First-principles data

The (010) face of Al4Ga5SbAs6P2 [Imm2] was studied in r²SCAN, where its surface energy per unit area equals 0.63 J/m^2.

The (010) face of TaUC2 [Pnma] was studied in r²SCAN, where its surface energy per unit area equals 2.58 J/m^2.